Formula; Symmetry; Case; Theory; V/N [Å³/atom]
C14H10N4S4; C2/m, No. 12; -1.2% uniaxial strain along [001]; rVV10; 11
HfNi4S4; I-42m, No. 121; -; LDA; 16
cubic zinc dioxide; -; +1% uniaxial strain along [110]; r2SCAN; 10
Hf4Ru5In; P4/mmm, No. 123; -; MACE-MPA-0 (machine-learned potential); 17